Simulation summary

Calculations on ZrCrGe2 in No. 55 with r²SCAN yield a shear modulus of 87.2 GPa, a Young's modulus of 207 GPa, a Poisson ratio of 0.19, a density of 7.22 g/cm³, a hydrostatic bulk modulus of 109 GPa and a universal anisotropy index of 0.09.
Calculations on Mg6Rh5In in No. 71 with r²SCAN yield a reflectance (450 nm) of 53 %, a reflectance (550 nm) of 64 %, a reflectance (633 nm) of 66 % and a reflectance (650 nm) of 65 %.